First-principles data

CoNbO4 (C2/m); r2SCAN; modulus of rigidity: 81 GPa; elastic modulus: 212 GPa
ZrCuGe2 (P4/nmm); r2SCAN; modulus of rigidity: 79 GPa; elastic modulus: 196 GPa
DyCo2Ge2 (I4/mmm); PBEsol; modulus of rigidity: 79 GPa; elastic modulus: 200 GPa
Cu3TiTe4 (P-43m); r²SCAN+rVV10; modulus of rigidity: 15 GPa; elastic modulus: 40 GPa
Pb4SnS5 (R-3m); r2SCAN; modulus of rigidity: 33 GPa; elastic modulus: 82 GPa
CaAsP2 (P-1); r2SCAN; modulus of rigidity: 31 GPa; elastic modulus: 77 GPa
Zr4RhAg (P4/mmm); r2SCAN; modulus of rigidity: 47 GPa; elastic modulus: 125 GPa
Hf5Al3C (P63/mcm); r2SCAN; modulus of rigidity: 83 GPa; elastic modulus: 204 GPa
Sr2Fe(CN)2 (Ibam); r2SCAN; modulus of rigidity: 48 GPa; elastic modulus: 126 GPa
K2Li2Te5 (Cmcm); r²SCAN+rVV10; modulus of rigidity: 11 GPa; elastic modulus: 27 GPa
HgZn3Te4 (I-42m); r2SCAN; modulus of rigidity: 22 GPa; elastic modulus: 57 GPa
Mg2Zr5O12 (P-1); r²SCAN+rVV10; modulus of rigidity: 78 GPa; elastic modulus: 206 GPa
Sr3Lu4O9 (R32); r2SCAN; modulus of rigidity: 57 GPa; elastic modulus: 150 GPa
Cu2WTe4 (I-42m); r²SCAN+rVV10; modulus of rigidity: 18 GPa; elastic modulus: 44 GPa
ZrRh2Cu (P4/mmm); r2SCAN; modulus of rigidity: 87 GPa; elastic modulus: 227 GPa
CrTiVS4 (Cm); r2SCAN; modulus of rigidity: 56 GPa; elastic modulus: 136 GPa
Y6Ni2Pt (Immm); r2SCAN; modulus of rigidity: 26 GPa; elastic modulus: 68 GPa
Nd3PS2 (Immm); r2SCAN; modulus of rigidity: 51 GPa; elastic modulus: 129 GPa
BiGaTeO6 (P312); PBEsol; modulus of rigidity: 64 GPa; elastic modulus: 168 GPa
Ba2Cu3VS6 (C2/c); r²SCAN+rVV10; modulus of rigidity: 20 GPa; elastic modulus: 53 GPa
ordered Mg0.75Hg0.25S (Pmn2_1); r2SCAN; modulus of rigidity: 19 GPa; elastic modulus: 52 GPa
Fe19Si12O48 (P-1); r²SCAN+U; modulus of rigidity: 65 GPa; elastic modulus: 168 GPa
TaNb2C2 (R-3m); r2SCAN; modulus of rigidity: 147 GPa; elastic modulus: 373 GPa
Cu3TaTe2Se2 (Cmm2); r2SCAN; modulus of rigidity: 24 GPa; elastic modulus: 59 GPa